| Compound | Space group | System | Method | Remark | Result |
|---|---|---|---|---|---|
| monoclinic Ba2BiTaO6 | - | uniaxial strain ε = +1% along [001] | BEEF-vdW | - | cell volume per atom 16.3 Å³ per atom |
| monoclinic Ag5InF8 | C2/m, No. 12 | - | HSE | - | calculated direct gap Eg,dir 2.184 eV |
| tetragonal CsAgCaH4 | I4mm, No. 107 | - | PBEsol+D3(BJ) | - | cell volume per atom 17.6 Å³ per atom |
| Zn6S3Se2Te | P3m1 | +0.75% biaxial strain in the (0001) plane | SevenNet-l3i5+D3(BJ) (machine-learned potential) | without LO-TO splitting | ω_max(Γ) 313 cm^-1 |